First-principles data

* HfVSi8C10 in Cm: PET-OMat-S (machine-learned potential) atomic volume 11.1 Å³/atom